First-principles data

RuF5 adsorbed on Al-terminated RuAl(100) precovered with 14.9 H per nm², 1.07 nm² cell by optB88-vdW//rev-vdW-DF2 (remark: the same calculation in rev-vdW-DF2 missed its lab check on clean surfaces; the layer rearranges into a higher form than its reference, and a lower one may exist) → adsorption energy, with more negative values meaning stronger binding -9.30 eV
Al(N(CH₃)₂)F₂ adsorbed on Al-terminated NiAl(100) by RPBE//rev-vdW-DF2 (remark: the same calculation in rev-vdW-DF2 missed its lab check) → adsorption energy, with more negative values meaning stronger binding -2.02 eV, formation energy relative to Al(s), CH₄(g), NH₃(g), HF(g) and H₂(g) -2.42 eV
atomic Br adsorbed on Al-terminated D023-ZrAl3(110) by rev-vdW-DF2 (remark: this method missed its lab check) → adsorption energy, with more negative values meaning stronger binding -3.62 eV, formation energy w.r.t. HBr(g) + H₂(g) -1.94 eV
C₂H₄ on the clean bixbyite Y₂O₃(111) surface, non-dissociative adsorption, θ = 0.52 nm⁻² by ωB97M-V//r²SCAN+rVV10 → E_ad (negative values indicate attraction to the surface) -0.63 eV
SiH3CH3 adsorbed on Si-terminated MnP-type RhSi(011) (axes b < a < c) precovered with 20.2 Rh per nm², 1.58 nm² cell by optB88-vdW//rev-vdW-DF2 (remark: the same calculation in rev-vdW-DF2 missed its lab check on clean surfaces; it may split as it lands) → adsorption energy, with more negative values meaning stronger binding -1.12 eV, change in adsorption energy relative to the clean surface (positive = weaker binding) -0.66 eV
BF₃ precursor or reactant on a fluorinated monoclinic ZrO₂(-111) surface with 18.0 fluorine atoms per nm², non-dissociative adsorption, θ = 0.75 nm⁻² by r²SCAN+rVV10 (remark: not checked against measurements; the surface is metastable, as it has a lower form; a bond of the surface opens) → E_ad (negative values indicate attraction to the surface) -0.65 eV
GaMe3 adsorbed on α-cristobalite SiO2(101) with 4.9 Cl per nm², non-dissociative adsorption, θ = 0.61 nm⁻² by rev-vdW-DF2//r²SCAN+rVV10 (remark: not checked against measurements; at best metastable, as a reacted form is lower in r2SCAN+rVV10) → E_ad (negative values indicate attraction to the surface) -0.31 eV
XeF₂ on Ge(100)(2×1) with a single OH and a single H on each dimer, the OH groups aligned on one side of the row, non-dissociative adsorption, θ = 0.78 nm⁻² by r²SCAN+rVV10 (remark: not checked against measurements; at best metastable, as a reacted form is lower in r2SCAN+rVV10) → E_ad (negative values indicate attraction to the surface) -0.47 eV
SiH2Cl2 adsorbed on AlN(0001), with three F for every four top Al atoms, coverage 1.00 per nm², intact by HSE06-D3//r²SCAN+rVV10 (remark: not checked against measurements; the slab has an unscreened polarization field; at best metastable, as a reacted form is lower in r2SCAN+rVV10; a bond of the surface opens) → E_ad (negative values indicate attraction to the surface) -1.75 eV
F₂ on the clean bixbyite In₂O₃(111) surface, non-dissociative adsorption, θ = 0.56 nm⁻² by RPBE-D3//r²SCAN+rVV10 (remark: not checked against measurements; at best metastable, as a reacted form is lower in r2SCAN+rVV10) → E_ad (negative values indicate attraction to the surface) -0.24 eV
SiBr₃CH₃(ads) on HfSi(210) (Si-term., b < c < a) by optB88-vdW//rev-vdW-DF2 (remark: the same calculation in rev-vdW-DF2 missed its lab check) → adsorption energy, with more negative values meaning stronger binding -0.98 eV, ΔE_f [CH₄(g)/SiH₄(g)/HBr(g)/H₂(g) reference] -3.30 eV
SiCl₄ adsorbed on the Si-terminated NiSi₂(111) surface pre-covered by 15.6 Ni nm⁻², surface cell area 1.15 nm² by rev-vdW-DF2 (remark: this method missed its lab check on clean surfaces) → adsorption energy, with more negative values meaning stronger binding -0.87 eV